Simulation summary

Formula & System & Method & Remark & Ruthenium 3d5/2 electron binding energy below the Fermi level after calibration against a single experimental peak [eV] & Ru 3d5/2 relative binding energy (substrate line set to zero) [eV] \\
\hline
O-precovered Ru(0001) (0.25 ML, hcp sites, 2×2) & surface Ru atom (bonded to O and 9 Ru, and to Cl of the adsorbate; 1.1 Å below the adsorbate-free surface's top heavy atom; one of 2 alike) beside reacted WOCl4 (split into Cl3OW (on O and Ru) and Cl (on Ru)), θ = 0.99 nm⁻² & PBEsol ΔSCF on r2SCAN+rVV10 geometries & its lab check passed, but had no case like this; other products may be lower & 280.10 & 0.11 \\